Compound; Space group; Case; Theory; Remark; Result; measured
cubic lead titanium oxide; Pm-3m; -; SCAN; -; calculated Eg (direct) 2.021 eV; -
tetragonal WAl4; I4/m; +2.4% equibiaxial strain in (100); DFT-PBE; doubtful: the cells may differ in a second way, such as a distortion that only some of them made, so their differences needn't come from the stated change; "ρ 6.209 g/cm³; avg. NN distance rNN 2.690 angstrom; distance from aluminum to the closest atom in its first coordination shell 2.630 angstrom; longest Al–neighbour distance in the first coordination sphere 3.120 angstrom; strain perpendicular to the (100) plane -3.767 %"; unstrained WAl4 (Cm): density 6.04 g/cm³ (X-ray)
PbHgTe2; R3m; -; PBE+D3(BJ); -; volume 37.6 Å³/atom; -
Be3CdO4; Pm; +3% biaxial strain in the (001) plane, other dimensions held; HSE06@PBE; -; calculated Eg (direct) 3.306 eV; -